Calculated properties

Q: What does RPBE//rev-vdW-DF2 give for CH3N(CH3)CH2C(CH3)O adsorbed on Si-terminated NiSi2(111) (remark: the same calculation in rev-vdW-DF2 missed its lab check)?
A: The adsorption energy (negative if bound) is -0.32 eV and the formation energy (against CH4(g), H2O(g), NH3(g) and H2(g)) is 6.05 eV.